DFT results

compound; symmetry; case; functional; result
CuBe2GaS4; I-42m; (110) surface, ending in CuGaS2 over Be2S2, from the bulk band edges; DFT-r2SCAN; E_vac − E_CBM 3.1 eV
(101)-oriented tetragonal AlGaSb2 surface; I-42d; terminated by half a layer of Sb over Ga, Sb and Al, from the bulk band edges; DFT-HSE06; E_vac − E_CBM 3.4 eV
monoclinic Pd7Se2; P2_1/c; -; DFT-r2SCAN; closest Pd–Se contact distance 2.45 angstrom
ThO2; Fm-3m; (110) surface, ending in ThO2 over ThO2, from the bulk band edges; DFT-HSE06; E_vac − E_CBM -0.5 eV
monoclinic TiAl4O8; C2/m; neutral titanium-site vacancy, Ti-rich; DFT-r2SCAN; "unrelaxed defect formation energy 17.52 eV; total moment difference (final − initial) 2 μB"
orthorhombic HZO; Cmmm; -; DFT-r2SCAN; average volume per atom 13 Å3/atom
NiAl2O4; P4122; (110) surface, ending in Al over 2 O, from the bulk band edges; r2SCAN+U; E_vac − E_VBM 6.0 eV
AgBiP2Se6; R-3; -; r2SCAN+rVV10; "calculated monolayer energy gap 1.84 eV; calculated Eg,dir (monolayer) 1.87 eV; calculated monolayer band gap with spin-orbit coupling 1.41 eV"
(010)-oriented triclinic C20H31N8O11V3Zn2 surface; P1; terminated by C over O, 3 H (out of 4 H) and N, from the bulk band edges; r2SCAN+rVV10; E_vac − E_CBM 4.1 eV
(010)-oriented monoclinic calcium pyrotantalate surface; C2/m; terminated by Ca over 2 O, from the bulk band edges; DFT-HSE06; E_vac − E_VBM 7.0 eV
orthorhombic W2O11P2; Pnma; oxygen self-interstitial, in the growth that favours it most; r2SCAN with HSE06 band edges; ΔHf (EF = E_VBM + Eg/2) 2.02 eV
(010)-oriented orthorhombic Ti2PtBa4O10 surface; Cmce; terminated by BaO over Ti, from the bulk band edges; DFT-HSE06; E_vac − E_CBM 0.4 eV